DFT results

formula, system, method, remark, result
amorphous In-Ga-Zn-O (In:Ga:Zn = 4:1:1), "In atom (neighbours O at 2.03, 2.19, 2.24, 2.31 and 2.39 Å; nearest metal Ga at 3.26 Å; 1.79 Å from the defect) at an O vacancy with one H 4.0 Å away (charge 0; as H on metal; the missing O was bonded to 3 In and 1 Ga; the metals nearest to the vacant site are In at 1.8 Å, In at 1.9 Å, In at 2.5 Å, In at 3.3 Å and In at 3.4 Å)", LAK on r2SCAN geometries, a learned potential made the glass; it may ionize in a larger cell; this form is never the stable one in HSE06, net s spin on the atom (in its PAW sphere) 0.056 electrons; net p spin on the atom (in its PAW sphere) 0.045 electrons; net d spin on the atom (in its PAW sphere) 0.006 electrons
amorphous Ga-Zn-O with Ga:Zn = 1:1, "Zn atom (neighbours O at 1.92, 1.98, 1.99 and 1.99 Å; nearest metal Zn at 2.97 Å; 4.12 Å from the defect) at an O vacancy holding one H (charge 0; as H on metal; the missing O was bonded to 2 Ga and 1 Zn; nearest metals Ga at 1.9 Å, Ga at 2.0 Å, Zn at 3.4 Å, Ga at 3.7 Å and Ga at 3.7 Å)", HSE06 on r2SCAN geometries, a learned potential made the glass; this form is never the stable one in HSE06, net s spin on the atom (in its PAW sphere) 0.002 electrons; net p spin on the atom (in its PAW sphere) 0.001 electrons; net d spin on the atom (in its PAW sphere) 0.000 electrons
amorphous In-Ga-Zn oxide (In:Ga:Zn = 1:2:1), "In atom (neighbours O at 2.09, 2.10, 2.11, 2.20 and 2.26 Å; nearest metal In at 3.24 Å; 5.76 Å from the defect) at an O vacancy holding one H (charge 0; as H on metal; the missing O was bonded to 2 Ga and 1 Zn; nearest metals Ga at 1.7 Å, Ga at 1.9 Å, Zn at 2.6 Å, Ga at 3.0 Å and Ga at 3.2 Å)", DFT-r2SCAN, a learned potential made the glass; it may ionize in a larger cell; this form is never the stable one in HSE06, net s spin on the atom (in its PAW sphere) 0.007 electrons; net p spin on the atom (in its PAW sphere) 0.002 electrons; net d spin on the atom (in its PAW sphere) 0.001 electrons
amorphous Ga2O3, "O atom (neighbours Ga at 1.89 Å (which has 4 O), Ga at 1.97 Å (4 O), Ga at 2.02 Å (4 O); 2.01 Å from the defect) at an O vacancy (charge +1; the missing O was bonded to 3 Ga; nearest metals Ga at 1.9 Å, Ga at 2.2 Å, Ga at 3.1 Å, Ga at 3.1 Å and Ga at 3.2 Å)", LAK on r2SCAN geometries, a learned potential made the glass; this form is never the stable one in HSE06, net s spin on the atom (in its PAW sphere) 0.012 electrons; net p spin on the atom (in its PAW sphere) 0.077 electrons
amorphous InGaZnO4 of low density (5.53 g/cm³), "O atom (neighbours In at 2.16 Å (which has 6 O), Zn at 2.21 Å (5 O), In at 2.24 Å (4 O), In at 2.25 Å (6 O); 3.24 Å from the defect) at an O vacancy holding one H (charge 0; as H on metal; the missing O was bonded to 1 In, 1 Ga and 1 Zn; nearest metals Ga at 1.7 Å, Zn at 2.2 Å, In at 2.6 Å, Zn at 3.1 Å and Zn at 3.5 Å)", DFT-r2SCAN, a learned potential made the glass; this form is never the stable one in HSE06, net s spin on the atom (in its PAW sphere) 0.006 electrons; net p spin on the atom (in its PAW sphere) 0.060 electrons
amorphous In-Ga-Zn-O (In:Ga:Zn = 2:3:1), "In atom (neighbours O at 2.09, 2.14, 2.15, 2.18, 2.41 and 2.48 Å; nearest metal Ga at 3.06 Å; 5.03 Å from the defect) at an O vacancy holding one H (charge 0; as H on metal; the missing O was bonded to 1 In, 1 Ga and 1 Zn; nearest metals Ga at 1.9 Å, Zn at 2.0 Å, In at 2.1 Å, In at 3.2 Å and In at 3.2 Å)", LAK on r2SCAN geometries, a learned potential made the glass; it may ionize in a larger cell; this form is never the stable one in HSE06, net s spin on the atom (in its PAW sphere) 0.002 electrons; net p spin on the atom (in its PAW sphere) 0.000 electrons; net d spin on the atom (in its PAW sphere) 0.000 electrons
amorphous In-Zn-O with In:Zn = 1:5, "In atom (neighbours O at 2.13, 2.14, 2.15 and 2.20 Å; nearest metal Zn at 2.98 Å; 2.73 Å from the defect) with the most spin in its sphere at an O vacancy holding one H (charge 0; as H on metal; the missing O was bonded to 1 In and 3 Zn; nearest metals Zn at 1.9 Å, Zn at 2.2 Å, Zn at 2.2 Å, In at 2.7 Å and Zn at 3.1 Å)", LAK on r2SCAN geometries, a learned potential made the glass; it may ionize in a larger cell; this form is never the stable one in HSE06, net s spin on the atom (in its PAW sphere) 0.082 electrons; net p spin on the atom (in its PAW sphere) 0.067 electrons; net d spin on the atom (in its PAW sphere) 0.007 electrons
amorphous In-Ga-Zn-O (In:Ga:Zn = 2:1:1), "In atom (neighbours O at 2.06 and 2.10 Å; H at 2.04 Å; nearest metal Zn at 3.03 Å; 2.04 Å from the defect) with the most spin in its sphere at an O vacancy holding one H (charge 0; as H on metal; the missing O was bonded to 1 In, 1 Ga and 1 Zn; nearest metals Ga at 1.7 Å, Zn at 1.9 Å, In at 2.5 Å, In at 3.7 Å and In at 3.9 Å)", HSE06 on r2SCAN geometries, a learned potential made the glass; it may ionize in a larger cell; this form is never the stable one in HSE06, net s spin on the atom (in its PAW sphere) 0.267 electrons; net p spin on the atom (in its PAW sphere) 0.085 electrons; net d spin on the atom (in its PAW sphere) 0.000 electrons
amorphous In-Ga-Zn-O (In:Ga:Zn = 1:3:2), "Ga atom (neighbours O at 1.82, 1.83, 1.85 and 1.89 Å; nearest metal In at 3.01 Å; 4.78 Å from the defect) at an O vacancy holding one H (charge 0; as H on metal; the missing O was bonded to 1 In and 2 Ga; nearest metals Ga at 1.8 Å, Ga at 2.0 Å, In at 2.4 Å, Zn at 3.3 Å and In at 3.6 Å)", DFT-r2SCAN, a learned potential made the glass; this form is never the stable one in HSE06, net s spin on the atom (in its PAW sphere) 0.002 electrons; net p spin on the atom (in its PAW sphere) 0.000 electrons; net d spin on the atom (in its PAW sphere) 0.002 electrons
amorphous Ga-Zn oxide (Ga:Zn = 5:1), "Ga atom (neighbours O at 1.87, 1.88, 1.90, 1.95 and 2.25 Å; nearest metal Ga at 2.89 Å; 2.99 Å from the defect) at an O vacancy with one H 2.9 Å away (charge 0; as H on metal; the missing O was bonded to 3 Ga; the metals nearest to the vacant site are Ga at 1.7 Å, Ga at 1.8 Å, Ga at 2.2 Å, Ga at 3.4 Å and Ga at 3.4 Å)", HSE06 on r2SCAN geometries, a learned potential made the glass; this form is never the stable one in HSE06, net s spin on the atom (in its PAW sphere) 0.004 electrons; net p spin on the atom (in its PAW sphere) 0.005 electrons; net d spin on the atom (in its PAW sphere) 0.001 electrons
amorphous In-Ga-Zn-O (In:Ga:Zn = 4:2:3), "O atom (neighbours Ga at 1.88 Å (which has 4 O), Ga at 1.97 Å (2 O), In at 2.12 Å (5 O), Zn at 2.31 Å (4 O); 2.64 Å from the defect) at an O vacancy holding one H (charge 0; as H on metal; the missing O was bonded to 1 In, 1 Ga and 1 Zn; nearest metals Ga at 2.1 Å, Zn at 2.2 Å, In at 2.5 Å, Zn at 3.0 Å and Zn at 3.5 Å)", LAK on r2SCAN geometries, a learned potential made the glass; it may ionize in a larger cell; this form is never the stable one in HSE06, net s spin on the atom (in its PAW sphere) 0.004 electrons; net p spin on the atom (in its PAW sphere) 0.048 electrons
amorphous In-Ga-O with In:Ga = 1:2, "In atom (neighbours O at 2.03, 2.06, 2.16, 2.22 and 2.25 Å; nearest metal Ga at 3.04 Å; 7.1 Å from the defect) at an O vacancy holding one H (charge 0; as H on metal; the missing O was bonded to 2 In and 2 Ga; nearest metals Ga at 1.7 Å, Ga at 2.3 Å, In at 2.4 Å, In at 2.6 Å and Ga at 3.6 Å)", HSE06 on r2SCAN geometries, a learned potential made the glass; it may ionize in a larger cell; this form is never the stable one in HSE06, net s spin on the atom (in its PAW sphere) 0.007 electrons; net p spin on the atom (in its PAW sphere) 0.004 electrons; net d spin on the atom (in its PAW sphere) 0.002 electrons